Calculated properties

Compound	Symmetry	Case	Functional	Remark	Result
SrSe	I4/mmm	potassium substitutional on strontium (K$_\text{Sr}$), +3% (001) epitaxial strain, dopant fraction 1/16	DFT (PBEsol)	-	lattice parameter a 4.512 Å; cell length c 6.170 Å; average nearest-neighbor distance at the 6-coordinate dopant site 3.255 Å; change in average atomic volume 0.215 %
ordered Ta$_{0.5}$Nb$_{0.5}$N	P$\bar{6}$m2	-	DFT (PBE)	-	lattice parameter a 2.956 Å; cell length c 5.783 Å; density 11.45 g cm⁻³; mean nearest-neighbor separation 2.235 Å; minimum distance between any two atoms 2.232 Å
PbFCl-type LaOCl(100) surface	-	t$_{film}$ = 8.1 Å	MACE-MPA-0 (machine-learned potential)	-	surface energy σ 0.66 J/m²
diamond (C)	-	substitutional boron (B$_\text{C}$), 1-in-54 replacement	DFT (PBE)	doubtful	net magnetic moment of the simulation cell (spin only) 0.275 Bohr magnetons; maximum local spin moment 0.007 Bohr magnetons